First-principles data

RPBE predicts that Ti in the Σ5 (001) twist grain boundary of FCC Rh (solute concentration at the boundary of 1 atom/0.72 nm²) (remark: the same calculation in r2SCAN missed its lab check) has a ΔE_seg for the most stable segregation site, bulk Rh substitutional reference (negative = attractive) of -0.14 eV.